Task: estimate the r²SCAN-D4//ωB97X-D3(BJ) result for the gas-phase dissociation AlCl(NEtMe) → Al(NEtMe) + Cl (remark: not checked against measurements).
Answer: ΔE_diss(0 K) 3.64 eV

Q: What does r²SCAN-D4//ωB97X-D3(BJ) give for the gas-phase dissociation Ti(OH)4 → Ti(OH)3 + OH (remark: not checked against measurements)?
A: The ΔE_diss(0 K) is 4.66 eV.

Task: estimate the B2GP-PLYP-D3(BJ)//ωB97X-D3(BJ) result for the gas-phase dissociation AlH2(iBu) → AlH(iBu) + H (remark: not checked against measurements).
Answer: ΔE_diss(0 K) 3.50 eV

Task: estimate the r²SCAN-D4//ωB97X-D3(BJ) result for the splitting of a free NbF2Cl molecule into neutral NbF2 and Cl fragments (remark: not checked against measurements).
Answer: ΔE_diss(0 K) 4.44 eV